Computed values

3C-SiC (F-43m) with Bi on 3.12% of the C sites (1.5×10²¹ cm⁻³), periodic array of neutral dopants, at the undoped r2SCAN lattice, no spin-orbit coupling
functional: TASK on r2SCAN geometries
remark: not checked against measurements
calculated band gap of the undoped host: 1.990 eV

InGaZnO<sub>4</sub> with an amorphous structure, O atom (bonded to 1 In, 1 Ga and 1 Zn; 2.62 Å from the defect) at an O vacancy holding one H (charge +1; as H on metal; the missing O was bonded to 1 Ga and 2 Zn; nearest metals Zn at 1.9 Å, Zn at 2.1 Å, Ga at 2.1 Å, Zn at 2.8 Å and In at 3.3 Å)
functional: HSE06 on r2SCAN geometries
remark: such values missed their lab check; a learned potential made the glass; includes a lasting rearrangement of the glass
quadrupole coupling C_Q of ¹⁷O: 5.12 MHz

monoclinic HfO<sub>2</sub>, P at an interstitial site
functional: G0W0@r2SCAN + r2SCAN relaxation energies
remark: a lower state may be missing; an unsure finite-size correction; the host's gap may be too narrow; not converged with the cell's size; not checked against measurements
transition level above valence band (+5/+3): 1.69 eV

dissociative (e,2e) ionization of gas-phase AlH<sub>3</sub>(OH<sub>2</sub>) to H<sub>2</sub>O⁺ and neutral AlH<sub>3</sub>
functional: PBE0-D3(BJ)//ωB97X-D3(BJ)
remark: not checked against measurements
thermochemical threshold energy at 0 K: 13.16 eV

YMgAg (space group P-62m), r2SCAN structure
functional: HSE06 hybrid DFT
ballistic conductance per area (across the (0001) plane): 0.656 ×10¹⁵ S/m²
ballistic conductance per area (across the (10-10) plane): 0.378 ×10¹⁵ S/m²
ballistic conductance per area (across the (11-20) plane): 0.380 ×10¹⁵ S/m²
ballistic conductance per area (across the (10-11) plane): 0.647 ×10¹⁵ S/m²

Al<sub>3</sub>Sc (space group Pm-3m), vacancy-assisted Co migration, on Al's site, paired with a vacancy of Al, rich limits set by the pure elements or spontaneous vacancies, ignoring other compounds
functional: optB86b-vdW on r2SCAN geometries
remark: the same calculation in r2SCAN missed its lab check; diffusion in real samples may be far faster
activation energy of diffusion with equilibrium vacancies (Al-rich): 2.97 eV
activation energy of diffusion with equilibrium vacancies (Sc-rich): 2.33 eV

hydroxylated α-cristobalite SiO<sub>2</sub>(101) (4.9 OH/nm², single silanols), etch step (*O)3SiH + HF(g) + H2O(g) → (*O)3SiF + H2(g) + H2O(g) (HF replacing H, with H2O as the proton's relay), 1.63 nm² cell
functional: HSE06-D3(BJ)//r2SCAN+rVV10
remark: r2SCAN+rVV10 missed its lab check on barriers
activation barrier (from the adsorbed state): 1.43 eV
transition-state energy (relative to the separated reactants): 0.14 eV
reverse barrier (from the adsorbed products): 2.19 eV

O⁻ formation from gaseous SnOI by electron-induced ion-pair dissociation, leaving SnI⁺
functional: PBE0-D3(BJ)//ωB97X-D3(BJ)
remark: not checked against measurements
thermochemical threshold energy at 0 K: 8.97 eV

the reaction C2H5* → CH3CH* + H* on Mo/N-terminated β-Mo2N(001)
functional: rev-vdW-DF2
remark: not checked against measurements
reaction energy (each species adsorbed separately): -0.14 eV

planar-constrained hexagonal h-Ga<sub>0.75</sub>Sc<sub>0.25</sub>N with 16.7% of the cations replaced by Lu, stress-free, one quasi-random Ga28Sc12Lu8N48 cell
functional: r2SCAN meta-GGA
remark: not checked against measurements
lattice constant a: 3.517 Å
lattice constant c: 4.620 Å

Ga-Zn-O in the amorphous phase (Ga:Zn at. ratio 1:2), Zn atom (neighbours O at 1.90, 1.97, 2.03 and 2.08 Å; nearest metal Zn at 2.99 Å; 3.94 Å from the defect) at interstitial H (charge 0; as H on metal; nearest metals Zn at 1.7 Å, Zn at 1.8 Å, Zn at 1.9 Å, Zn at 2.8 Å and Zn at 3.5 Å)
functional: LAK on r2SCAN geometries
remark: a learned potential made the glass; the structure isn't a minimum in HSE06; this form is never the stable one in HSE06
net s spin on the atom (in its PAW sphere): -0.002 electrons
net p spin on the atom (in its PAW sphere): 0.003 electrons
net d spin on the atom (in its PAW sphere): 0.009 electrons

second transition state in the aqueous cleavage of the Si-Si bond of Si(GeH3)(SiH3)(OH)-SiH3 (a cluster model of SiGe) by OH⁻, 3 further explicit waters, etchant at 1 mol/L, associative path; at this point: Si-Si breaks
functional: B3LYP-D4/C-PCM
Si-Si distance (bond to the leaving group): 2.939 Å
magnitude of the imaginary frequency: 124 cm-1